According to HISS, V_O near the a-SiO2/a-InGaZnO4 interface (a-SiO2 side, 5.6 Å from interface 2, site with 2 Si nearest neighbors) (remark: one site in one model; not converged with the cell's size; the same calculation in HSE06 missed its lab check) has an effective correlation energy U (charge +1) of -3.57 eV.
At the r2SCAN+rVV10 level, adsorbed Mo(CO)6 on bare amorphous InGaZnO4 (undissociated, 0.86 molecules/nm²) (remark: one small patch, and a learned potential made the glass) shows a net Bader charge on the adsorbate of -0.01 e and a vacuum level shift on adsorption of -0.58 eV.